r2SCAN predicts that the (103) surface of LaMgNi2 in Pnma (no spin) has a surface energy of 1.06 J/m2.
the study of adsorption in HSE06+D4 (starting from r2SCAN's structures) gives a (10-11) slab of RbMo6Se7 (rubidium molybdenum selenide) in R-3 (remark: at this coverage) an adsorption energy of H by HSE06+D4 of -0.05 eV, an adsorption energy of OH by HSE06+D4 of 0.24 eV and an adsorption energy of H less that of OH by HSE06+D4 of -0.28 eV.
HSE06 predicts that Sr6ScCr(BO3)6 in R-3 (remark: the magnetic order is undecided) has a net moment of 0.09 μB/atom.
r2SCAN+rVV10 predicts that the Sc-Sn-Bi compound Sc5Sn2Bi2 in Cmce has a density of 6.64 g/cm³, an energy above competing phases of -2 meV/atom, a cohesive energy of 4.50 eV/atom and a states at Fermi level of 0.59 per eV per atom.
r2SCAN+rVV10 gives a (210) slab of Sn3Te (tin telluride) in P4/mmm a surface energy of 0.53 J/m2.
r2SCAN gives BeGa2S4 in I-4 a volume of 19.2 Å³/atom.
r2SCAN predicts that Co2AlB2 (cobalt aluminum boride) in Cmmm has a shear modulus of 118 GPa and a Young's modulus of 303 GPa.
r2SCAN predicts that MgTa11Si24 (magnesium tantalum silicide) in C2 has a net moment of 0.00 μB/atom.
r2SCAN gives a neutral W vacancy in MnWO4 in P2/c a change of the net moment by a vacancy of 0.00 μB.
r2SCAN+rVV10 predicts that Au3In20TiSe32 (gold indium titanium selenide) in Fmm2 has a shear modulus of 14 GPa and a Young's modulus of 36 GPa.
r2SCAN+D4 gives Hf3S2 (hafnium sulfide) in I4/mmm a shear modulus of 73 GPa and a Young's modulus of 177 GPa.
r2SCAN+rVV10, against HSE06's band edges predicts that substitutional As on the Se site in Bi2OSe2 in P4/nmm has a defect's deepest level, from the nearer band edge of 0.40 eV, a defect's donor level, below the conduction-band bottom of 0.70 eV and a As's acceptor level above the valence-band top of 0.40 eV.
a hydrogen-like model (on r2SCAN's band mass) predicts that a Na interstitial defect in Ag2HgSiTe4 in I-42m (remark: a hydrogen-like estimate) has a defect's donor level, below the conduction-band bottom of 0.00 eV and a defect's deepest level, from the nearer band edge of 0.00 eV.
HSE06 gives TiNb3O6 (titanium niobium oxide) in R-3 a calculated least direct gap of 1.60 eV, a calculated band gap with spin-orbit coupling of 1.39 eV, a density of 5.42 g/cm³ and an energy above competing phases of -61 meV/atom.
r2SCAN gives La2GaN (lanthanum gallium nitride) in C2/m (no spin) a calculated band gap of 0.00 eV.
r2SCAN predicts that Sc11Ga20NbO48 (scandium gallium niobium oxide) in F222 has an energy of formation of -2.65 eV/atom.
r2SCAN predicts that Hf4SiC2 in Cmcm has a volume of 15.4 Å³/atom.
r2SCAN gives Mg23Zn8SnS32 in P-42m an electronic permittivity by r2SCAN of 4.30.
r2SCAN gives Ca2AgSi3 (calcium silver silicide) in Fmmm a net moment of 0.00 μB/atom.
a calculation of effective masses (r2SCAN on HSE06's structure, without spin-orbit coupling) gives HgB4O7 in Pmn21 a distance from the electrons' edge to the other spin's of 0.00 eV, an electrons' distance to the next band at their edge of 0.57 eV, a holes' least distance to the next band, among the states near their edge of 0.00 eV, a hole mass in the lightest direction of 2.33 mₑ, a hole mass in the heaviest direction of 17.72 mₑ and a distance from the holes' edge to the other spin's of 0.00 eV.
r2SCAN+rVV10 predicts that PdTl2As in R3m has a shear modulus of 11 GPa and a Young's modulus of 31 GPa.
r2SCAN gives a (100) slab of SmNi2Sb2 (samarium nickel antimonide) in P4/nmm (no spin) a surface energy of 0.82 J/m2.
HSE06 predicts that InAsO3 in Pnma has a net moment of 0.00 μB/atom.
r2SCAN predicts that the Zr-Ir-Al compound ZrIrAl in P-62m has an energy of formation of -1.00 eV/atom.